α-V2O5, +3% (100) biaxial strain, out-of-plane dimension fixed by DFT-LDA (remark: doubtful: it relaxed to a cell whose proportions differ from the given one's by over 8%) => energy relative to the unstrained cell 14.78 meV/atom, mean in-plane stress, positive in tension 6.154 GPa
Ga2Cu2STe3 [C2], +2% (001) biaxial strain, out-of-plane dimension fixed by r²SCAN+SOC => energy relative to the unstrained cell 8.215 meV/atom, mean in-plane stress, positive in tension 2.520 GPa